Computed values

crystal	space group	system	functional	remark	result	measured
AgBi2	P21/m	-	rSCAN	-	DOS within ~0.4 eV of EF 0.378 states/eV per atom	-
In3Cu5O4	Pm	-	PBE	-	DOS within ~0.4 eV of EF 0.117 states/eV per atom	-
Ga1 Ge1 Sb3 Sn1 Te8	Pm, no. 6	-1.2% uniaxial strain parallel to [010]	LDA	-	DOS within ~0.4 eV of EF 0.386 states/eV per atom; longitudinal stress in uniaxial tension (+) or compression (−) -0.651 GPa	-
Mo1 Se3 Te1 Ti1	P21/m, no. 11	-1% uniaxial strain parallel to [100]	rev-vdW-DF2	-	DOS within ~0.4 eV of EF 0.338 states/eV per atom; strain energy 0.850 meV per atom; longitudinal stress in uniaxial tension (+) or compression (−) -1.226 GPa	-
iron selenide FeSe	R-3m, no. 166	-	PBEsol	-	DOS within ~0.4 eV of EF 0.772 states/eV per atom; maximum local spin moment 2.747 Bohr magnetons	-
Ta2WMoS8	Pmm2	+1.6% uniaxial strain along [100]	PBE+D3(BJ)	-	DOS within ~0.4 eV of EF 0.410 states/eV per atom; strain energy 2.822 meV per atom; longitudinal stress in uniaxial tension (+) or compression (−) 3.168 GPa	-
Na6Se5O	P31m	on the lattice of Na6S5O	PBEsol	doubtful	DOS within ~0.4 eV of EF 0.250 states/eV per atom	-
tantalum vanadium sulfide TaVS5	P2/m, no. 10	-	WC	-	DOS within ~0.4 eV of EF 0.411 states/eV per atom	-
TiMo3Se4Te4	P3m1	+2% biaxial strain in the (0001) plane, other dimensions held	vdW-DF2	-	DOS within ~0.4 eV of EF 0.285 states/eV per atom	-
magnetite (Fe3O4)	-	-	optB86b-vdW	-	DOS within ~0.4 eV of EF 0.523 states/eV per atom; near-EF spin polarization -69.24 %; maximum local spin moment 3.529 Bohr magnetons	ordered moment = 3.82 μB (single crystal, for Fe, 298 K, A (tetrahedral) site, 1.2% Ti, room temperature uncertain)
intermetallic Mn2AuZn	P4/mmm, no. 123	+2.25% shear, axes [001] and [110]	PBEsol	-	DOS within ~0.4 eV of EF 0.610 states/eV per atom; maximum local spin moment 3.488 Bohr magnetons; strain energy 1.970 meV per atom; τ_shear 1.953 GPa	-
Al1 As3 B2 N6	Amm2, no. 38	-	rev-vdW-DF2	doubtful	DOS within ~0.4 eV of EF 0.251 states/eV per atom	-
Hf2Zr3Ti3Si8	Pmm2	at 12 GPa	SCAN	-	DOS within ~0.4 eV of EF 0.467 states/eV per atom	-
iron nickel oxide FeNi2O4	Fd-3m, no. 227	(001) plane strained biaxially by -0.8%	PBEsol	doubtful	DOS within ~0.4 eV of EF 0.811 states/eV per atom	-
Ag3Cu9Sn4	Pm	-	RPBE	doubtful	DOS within ~0.4 eV of EF 0.259 states/eV per atom	-
hafnium zirconium chromium nitride HfZrCr4N6	P3m1, no. 156	-	rSCAN	-	DOS within ~0.4 eV of EF 0.180 states/eV per atom; near-EF spin polarization -32.24 %; maximum local spin moment 2.841 Bohr magnetons	-